First-principles data

1. DyGa$_{3}$ [R$\bar{3}$m]: r2SCAN (remark: 4f moments left out) magnetic moment 0.00 μB per atom
2. Cd$_{4}$Pt$_{2}$Sr(2 2 1) slab [P4$_{2}$/mnm]: r²SCAN+rVV10 surface energy 1.09 J/m²